Calculated properties

| Formula | System | Theory | Remark | Result |
|---|---|---|---|---|
| the reaction CH3C(CH2)C(CH2)(CH3)O* → dmbd* + O* on Ru(0001) | dmbd: 2,3-dimethylbutadiene | rev-vdW-DF2 | not checked against measurements | reaction energy (each species adsorbed separately) -1.33 eV |
| bare Mo(110) surface | reaction EtOH → C2H5O* + H* (by C-H scission; EtOH = ethanol), A = 1.12 nm² per cell | r2SCAN+rVV10 | not checked against measurements | reaction energy (from the separated reactants to the adsorbed products) -1.66 eV |